Task: estimate the DFT-HSE06 result for an Au dopant on a Ti site (Au<sub>Ti</sub>) in tetragonal SrTiO<sub>3</sub> (defect charge 0, electron spin 1/2, point symmetry ~C1) (remark: this charge is never the stable one; some of the distortion may be the host's own).
Answer: total spin-up minus spin-down population of the Au atoms 0.43 electrons, total spin-up minus spin-down population of the O atoms 0.50 electrons, total spin-up minus spin-down population of the Sr atoms -0.01 electrons and total spin-up minus spin-down population of the Ti atoms 0.08 electrons

Task: estimate the CCSD(T) with a fixed core hole on r²SCAN+rVV10 geometries result for a C atom (bonded to 2 O) of gaseous carbon dioxide (CO2) (isolated gas-phase molecule).
Answer: XPS chemical shift of C 1s vs. C bonded to 4 H in CH<sub>4</sub>(g) 6.86 eV

Task: estimate the DD-RSH-CAM result for a B dopant on a P site (B<sub>P</sub>) in cubic ordered In<sub>0.25</sub>Al<sub>0.75</sub>P (P-43m) (ordered alloy) (remark: a charge may not be stable; a further charge may be stable).
Answer: most positive stable charge state 4 e

Task: estimate the LC-ωPBE-D3(BJ)/SMD//B3LYP-D4 result for the two-HF pathway for Si–O cleavage in the Si(OH)F<sub>2</sub>-OSi(OH)<sub>3</sub> model of SiO<sub>2</sub> in aqueous solution (associative mechanism, 3 additional explicit waters, preformed etchant complex at 1 mol/L) (remark: this method missed its lab check).
Answer: relative Gibbs energy of the pre-reactive complex (25 °C, separated reactants as zero) 14.6 kJ/mol, ΔG‡(TS1) vs. separated reactants (Si–F formation, 25 °C) 37.8 kJ/mol, G<sub>rel</sub> of the 1st intermediate (adduct, T = 25 °C, referenced to separated reactants) 8.9 kJ/mol, Gibbs free energy of TS2 (3 H transfers) relative to the separated reactants at 25 °C 18.2 kJ/mol, relative Gibbs energy of the adduct INT2 (25 °C, separated reactants as zero) 13.6 kJ/mol and Gibbs energy at 25 °C of the third activated complex (formation of the Si–F bond and transfer of hydrogen) taking the separated reactants as zero 33.8 kJ/mol

Task: estimate the RPBE//rev-vdW-DF2 result for the reaction Al(C2H5)* + H* → Al* + C2H6* on Al/Cu-terminated η2-CuAl(001) (axes b < c < a) (remark: a lower minimum lies just before the saddle).
Answer: activation energy E<sub>a</sub> (reference: reactants adsorbed separately) 1.34 eV

Q: What does DD-r²SCAN give for In on Ga's site next to interstitial H in wurtzite GaN (P63mc) (in its lowest form at each charge) (remark: not checked against measurements)?
A: The lowest of the three principal elastic dipole components, charge +1, Fermi level pinned to the VBM (positive = lattice dilation) is 10.5 eV, the intermediate principal value of the elastic dipole tensor (positive = expansive) for charge state +1, Fermi level at the VBM is 13.8 eV and the maximum eigenvalue of the elastic dipole tensor P<sub>ij</sub> for q = +1 and E<sub>F</sub> = E<sub>VBM</sub> (positive = expansive) is 16.5 eV.

Task: estimate the DD-r²SCAN result for a defect pair of a N dopant on an O site and a missing Ga atom (N<sub>O</sub>–v<sub>Ga</sub>) in beta-Ga<sub>2</sub>O<sub>3</sub> (C2/m) (CN(Ga site) = 4 O at 1.84 Å on average, CN(O site) = 3 Ga at 1.87 Å on average, total moment 1 μ_B in the +1 charge state and 2 μ_B in the 0 charge state, using the metastable structure of the +1 charge state) (remark: it has rearranged away from the named sites; the same atoms are lower as another defect; one charge is never the lowest (negative U); such values missed their lab check).
Answer: vertical optical transition energy for electron ionization at q = 0 4.70 eV

Task: estimate the rev-vdW-DF2 result for a bilayer of GaSe-type GaInSe2 (Se-In-Ga-Se from the bottom) on ZrSe2 sliding from AbC AbbA to AbC BccB stacking (stacking listed bottom to top, anions in uppercase, layers strained to a common in-plane lattice constant) (remark: not checked against measurements).
Answer: a 3.834 Å, change in the vacuum-to-vacuum electric potential difference, top minus bottom -49.4 mV and switchable vertical polarization in 2D (half the absolute difference in areal dipole density between the two states) 0.219 pC/m

Q: What does HSE06 on r²SCAN geometries give for an O atom (bonded to 4 In at 2.19 to 2.28 Å) in amorphous oxide of In and Zn in the atomic ratio 2:1 (non-defective cell, melt-quench realization 6) (remark: such values missed their lab check; a learned potential made the glass)?
A: The ¹⁷O QCC (C_Q) is 1.79 MHz.

Task: estimate the harmonic transition-state theory on r²SCAN+rVV10//rev-vdW-DF2 result for the reaction TaCl<sub>5</sub>* → TaCl<sub>4</sub>* + Cl* on Al-terminated Al<sub>3</sub>Ta(110) precovered with 3.6 CH<sub>3</sub>CH(CH<sub>2</sub>)CH<sub>3</sub> per nm² (lateral cell area: 1.4 nm²) (remark: the same calculation in rev-vdW-DF2 missed its lab check on clean surfaces' barriers; the layer rearranges into a higher form than its reference, and a lower one may exist; may be too fast, as any rise to the separated fragments isn't counted).
Answer: log10 of the forward rate constant in s⁻¹ at 200 °C 9.5, log10 of the forward rate constant in s⁻¹ at 300 °C 10.1, log10 of the forward rate constant in s⁻¹ at 400 °C 10.4 and log10 γ (reaction probability per gas-phase collision with the surface, no blocking by the layer, 300 °C) -3.2

Task: estimate the PBEsol ΔSCF on r²SCAN+rVV10 geometries result for an O atom (in OH; bonded to H, and to Si of the surface) of reacted H2O2 (split into OH (on Ge and Si) and OH (on Si)) on bare Si0.5Ge0.5(100), with buckled dimers (p(2×2)) (coverage 0.82 per nm²) (remark: not checked against measurements; one random arrangement of the alloy; other products may be lower).
Answer: O 1s XPS chemical shift vs. O bonded to both H and O in the free H<sub>2</sub>O<sub>2</sub> molecule -3.91 eV

Q: What does HSE06 ΔSCF on r²SCAN+rVV10 geometries give for a C atom (in C2HF3O2; bonded to 3 F and C) of reacted CF3COOH (turned into C3H4F3O2 (with CH3 from the slab, on Si)) on amorphous SiO<sub>2</sub> terminated with 2.1 OSiMe3 and 2.1 OH per nm² (θ = 0.69 nm⁻²) (remark: not checked against measurements; one small patch, and a learned potential made the glass; the surface is metastable, as it has a lower form; other products may be lower)?
A: The C 1s core-level shift with respect to C bound to 3 F and another C in gaseous CF<sub>3</sub>COOH is -2.12 eV.

Task: estimate the RPBE//r²SCAN+rVV10 result for the etch step (*N)2(*NH)Si(NH2) + HF(g) → (*N)(*NH)SiF(NH2) + *NH (HF breaking the Si-N back bond (to *N)) on amorphous Si3N4 with 4.3 NH2 and 4.3 NH per nm² (at the Si that starts bonded to N at 1.71, N at 1.71, N at 1.81 and N at 1.85 Å, whose 1.85 Å bond breaks, 1.16 nm² cell) (remark: not checked against measurements; its edge-sharing tetrahedra may be unusually reactive; one patch of a glass that a learned potential made; one site of one small amorphous model; the surface is metastable, as it has a lower form).
Answer: reaction energy from separated reactants to product -1.75 eV

Task: estimate the PBEsol on HSE06 geometries result for a defect pair of a Ti dopant on a Hf site and a missing O atom (Ti<sub>Hf</sub>–v<sub>O</sub>) in zircon-type HfSiO<sub>4</sub> (charge -2, spin 1, about Cs symmetry, nucleus: O with 1 Si at 1.58 Å and 1 Hf at 1.99 Å, 2.89 Å from the atom with the most spin).
Answer: isotropic hyperfine interaction with the oxygen-17 nucleus -4.24 MHz, electron–nuclear dipolar coupling constant T for ¹⁷O (A∥ = A<sub>iso</sub> + 2T) -0.84 MHz, quadrupolar coupling constant χ of oxygen-17 -3.28 MHz and ∫(ρ↑ − ρ↓) dV over the atom's Voronoi cell 0.014 electrons

Task: estimate the r²SCAN+rVV10 result for a single Ta adatom on monolayer WSe2 (remark: this method missed its lab check on metal adatoms; one such structure, met by chance).
Answer: adsorption energy from the free atom, once it has entered or rearranged the surface -5.032 eV

Task: estimate the TASK result for Al_In + F near the interface of amorphous HfO<sub>2</sub> on amorphous In<sub>2</sub>O<sub>3</sub> (z = 0.3 Å into amorphous In<sub>2</sub>O<sub>3</sub>, with z = 0 at interface 1) (remark: one site in one model; the glass itself may hold the carrier; the passivant doesn't stay bonded at the defect; its depth differs with its charge; the same calculation in HSE06 missed its lab check).
Answer: E<sub>t</sub> − E<sub>v</sub> (0/-1), a-In<sub>2</sub>O<sub>3</sub> 0.21 eV

Task: estimate the DFT-PBEsol result for a single Ag adatom on Cu(111) with both in-plane lattice constants reduced by 3% (remark: the same calculation in r2SCAN+rVV10 missed its lab check on metal adatoms).
Answer: adsorption energy relative to the free atom (negative = bound) -2.608 eV

Q: What does B3LYP-D4/C-PCM with 12 explicit outer waters give for [VO(C<sub>3</sub>H<sub>2</sub>O<sub>4</sub>)(H<sub>2</sub>O)<sub>3</sub>](aq) (octahedral, doublet, ligand bound by 2 carboxyl O; ligand, in any protonation state: malonate)?
A: The average distance from vanadium to the coordinated carboxyl oxygen is 1.972 Å, the mean bond length ⟨V–O<sub>oxo</sub>⟩ is 1.599 Å, the average V–OH₂ bond length is 2.151 Å, the number of solute–outer water hydrogen bonds with the solute as donor is 6 and the count of accepted hydrogen bonds from outer-sphere water is 6.

Q: What does RPBE//rev-vdW-DF2 give for the bond-breaking step CH<sub>2</sub>CCHNCH* → CH<sub>2</sub>CCHN* + CH* on the Al/Cu-terminated (101) slab of θ-CuAl<sub>2</sub> (remark: not checked against measurements; the surface itself rearranges)?
A: The Δ<sub>r</sub>E for separately adsorbed species is 0.06 eV.

Q: What does r²SCAN on HSE06 geometries give for a defect pair of a S dopant on an O site and a Zr dopant on a Hf site (S<sub>O</sub>–Zr<sub>Hf</sub>) in monoclinic HfO<sub>2</sub> (charge +1, spin 1/2, on the O site with 3 Hf at a mean 2.08 Å, about C1 symmetry, nucleus: S with 2 O at 2.35 to 2.58 Å, 3 Hf at 2.43 to 2.78 Å and 1 Zr at 2.89 Å, part of the defect and with the most spin) (remark: this charge is never the stable one; the isotropic part lacks core polarization)?
A: The isotropic component of the sulfur-33 hyperfine interaction is 49.8 MHz and the ³³S axial hyperfine coupling constant b (where A∥ = a + 2b) is 56.2 MHz.

Q: What does HSE06 + one-dimensional multiphonon theory give for a defect pair of a Li dopant on a Zn site and a Sn dopant on a Ga site (Li<sub>Zn</sub>–Sn<sub>Ga</sub>) in monoclinic InGaZnO<sub>4</sub> (P2/m) (ordered cation arrangement, net magnetization 1 μB (q = +1), 0 μB (q = 0)) (remark: the carrier changes its orbital on the way; from an extrapolated curve; such values missed their lab check badly, and real capture can be far faster)?
A: The direct NMP hole capture cross section, 300 K, charge state 0 is 4.1e-17 cm², the direct NMP hole capture cross section, 150 K, charge state 0 is 3.3e-18 cm², the direct NMP hole capture cross section, 450 K, charge state 0 is 1.3e-16 cm², the direct multiphonon hole capture coefficient at 300 K for the defect in charge state 0 is 3.3e-10 cm³/s and the activation energy of the hole capture cross section near 300 K for charge state 0 is 0.08 eV.

Q: What does BEEF-vdW + harmonic transition-state theory on rescaled rev-vdW-DF2 geometries and vibrations give for subsurface C migration toward the (10-11) surface of Ru (areal density 1.5 C atoms/nm², from the strongest binding site no more than 2.15 Å below the surface to the strongest one on it) (remark: the same calculation in rev-vdW-DF2 missed its lab check)?
A: The log10 of the rate coefficient in 1/s at 200 °C is 12.7, the log10 of the rate coefficient in 1/s at 300 °C is 12.7 and the log10 of the rate coefficient in 1/s at 400 °C is 12.8.

Task: estimate the rev-vdW-DF2 result for the transition-state structure for H diffusing into RuAl(110) (Al/Ru termination) (10.5 H nm⁻² adsorbed layer with 8 atoms per cell, most weakly bound atom, between its lowest-energy site at depth 0 to 2.15 Å and that at depth 2.15 to 4.3 Å, other atoms of the layer left on the surface).
Answer: ν<sub>⊥</sub>(H) (lower of two modes perpendicular to the path, fixed host) 1329 cm-1 and H local vibrational mode (LVM) frequency, higher of two normal to the migration path, host frozen 1539 cm-1

Task: estimate the DFT-r2SCAN result for zinc blende AlN with Li on 16.7% of the cation sites and P on 16.7% of the cation sites (stress-free, one quasi-random Al32Li8P8N48 cell) (remark: not checked against measurements).
Answer: a-axis lattice constant 4.334 Å

Task: estimate the DD-PBE0 on HSE06 geometries result for a defect pair of an Al dopant on an Y site and a Ca dopant on an Y site (Al<sub>Y</sub>–Ca<sub>Y</sub>) in cubic Y<sub>2</sub>O<sub>3</sub> (q = 0, S = 1/2, 6-fold and 6-fold coordinated Y sites with mean O–Y distances of 2.28 and 2.28 Å, approximate C1 symmetry) (remark: a lower, rearranged state exists).
Answer: total spin-up minus spin-down population of the Al atoms -0.01 electrons, total spin-up minus spin-down population of the Ca atoms 0.00 electrons, total spin-up minus spin-down population of the O atoms 1.03 electrons and total spin-up minus spin-down population of the Y atoms -0.02 electrons

Q: What does r²SCAN-D4/SMD//B3LYP-D4 give for the aqueous oxidation of the Si-Sb bond of SiH2(OH)-SbH2 (a cluster model of antimony-doped silicon) by peracetic acid (with 3 extra water molecules treated explicitly, 1 mol L⁻¹ etchant, oxidation via a multistep mechanism) (remark: this method missed its lab check)?
A: The Gibbs free energy barrier at 25 °C (largest rise from the reactants or any preceding minimum) is 61.4 kJ/mol and the log10 of the Eyring rate constant per bond (s⁻¹) at 25 °C and 1 M etchant is 2.0.

Q: What does harmonic transition-state theory on optB88-vdW//rev-vdW-DF2 give for the reaction SiHCl3* → SiHCl2* + Cl* on Si-terminated IrSi(011) (axes b < a < c) precovered with 3.8 PF3 per nm² (lateral cell area: 1.57 nm²) (remark: the same calculation in rev-vdW-DF2 missed its lab check on clean surfaces' barriers; a lower path, on which other bonds change too, may exist; may be too fast, as any rise to the separated fragments isn't counted)?
A: The log10 of the forward rate constant in s⁻¹ at 200 °C is -1.5, the log10 of the forward rate constant in s⁻¹ at 300 °C is 0.8, the log10 of the forward rate constant in s⁻¹ at 400 °C is 2.5 and the log10 γ (reaction probability per gas-phase collision with the surface, no blocking by the layer, 300 °C) is -11.1.

Q: What does rev-vdW-DF2 give for the reaction Rh(acac)(cod)* → Rh(acac)* + cod* on Rh(111) precovered with 5.7 NH per nm² (1.57 nm² cell, acac: acetylacetonate, cod: 1,5-cyclooctadiene) (remark: this method missed its lab check on clean surfaces' barriers; only an estimate, as no saddle converged)?
A: The activation barrier relative to the adsorbed reactant is 2.01 eV.

Task: estimate the DFT-HSE06 result for a defect pair of a N dopant on an O site and F in an interstitial position (N<sub>O</sub>–F<sub>i</sub>) in monoclinic ZrO<sub>2</sub> (P2<sub>1</sub>/c) (charge -1, spin 1/2, on the O site with 3 Zr at a mean 2.09 Å, about C1 symmetry, nucleus: Zr with 6 O at 2.07 to 2.35 Å, 1 N at 2.13 Å and 1 F at 2.54 Å, 2.13 Å from the atom with the most spin) (remark: this charge is never the stable one; the isotropic part is numerically unsure by about 3 MHz; the isotropic part lacks core polarization).
Answer: ⁹¹Zr principal hyperfine coupling constant of smallest magnitude -0.82 MHz, zirconium-91 principal hyperfine coupling (intermediate in magnitude) -1.85 MHz and ⁹¹Zr principal hyperfine coupling constant of largest magnitude -7.44 MHz

Task: estimate the HISS result for a defect pair of a substitutional Ge atom and N in an interstitial position (Ge<sub>Si</sub>–N<sub>i</sub>) in diamond cubic Si (Fd-3m) (μ<sub>tot</sub>(q = 0) = 1 μB, μ<sub>tot</sub>(q = -1) = 0 μB, q = -1 in a metastable atomic configuration) (remark: such values missed their lab check).
Answer: vertical optical transition energy for electron ionization at q = -1 0.36 eV and vertical emission energy for radiative hole capture at charge state -1 1.06 eV

Task: estimate the DFT-r2SCAN result for a Ga atom (bonded to 4 O; 3.90 Å from the defect) at an O vacancy holding one H (charge +1; as H on metal; the missing O was bonded to 1 In, 1 Ga and 1 Zn; nearest metals In at 1.7 Å, Zn at 2.1 Å, Ga at 2.4 Å, In at 3.2 Å and In at 3.4 Å) in amorphous indium gallium zinc oxide with an atomic ratio of In:Ga:Zn = 2:3:1 (remark: not checked against measurements; a learned potential made the glass; includes a lasting rearrangement of the glass; without the cell's charged background, about 0.2 eV higher per unit of positive charge; with the core hole its sign may differ).
Answer: initial-state Ga 1s core-level binding energy shift relative to the Ga average in the defect-free film 0.11 eV and initial-state Ga 1s core-level binding energy shift relative to the same atom in the defect-free structure -0.20 eV

Q: What does DFT-r2SCAN give for S replacing Si at the NiSi<sub>2</sub>(111)/TiN(111) coincidence interface (Si-terminated NiSi<sub>2</sub>, N-terminated TiN) (solute substitution for Si at a distance of 3.1 Å from the interface plane, one solute per 0.88 nm², 7:12 surface-cell coincidence, 10.9° rotation, strain on TiN -2.8% and -2.8%) (remark: not checked against measurements; an idealized interface, with no sites tried inside the TiN)?
A: The bulk-to-segregation-site energy difference for the solute, substitutional in bulk NiSi<sub>2</sub> as reference (negative = exothermic segregation) is -1.04 eV.